Calculated properties

oxygen vacancy (V_O) close to the interface between amorphous HfO₂ and amorphous InGaZn₄O₇, at a depth of 6.7 Å in amorphous InGaZn₄O₇ from interface 1 by DFT-HSE06 (remark: one site in one model; a metastable level; the glass itself may hold the carrier; this method missed its lab check) -> thermodynamic charge-state transition energy (+1/0) measured from the valence band top of amorphous InGaZn₄O₇ 1.77 eV
oxygen vacancy (V_O) close to the interface between amorphous Al₂O₃ and amorphous InGaZn₄O₇, at a depth of 6.4 Å in amorphous InGaZn₄O₇ from interface 1 by DFT-r2SCAN (remark: one site in one model; a metastable level in HSE06; the glass itself may hold the carrier; the same calculation in HSE06 missed its lab check) -> thermodynamic charge-state transition energy (+1/0) measured from the valence band top of amorphous InGaZn₄O₇ 0.97 eV